Calculated properties

(110) surface of rutile (P42/mnm) GeO2, Δμ_w = -1.0 eV relative to an isolated H2O molecule at 0 K, most stable of the terminations sampled | r²SCAN+rVV10 (remark: not checked against measurements) | Γ_H2O 5.6 H2O per nm²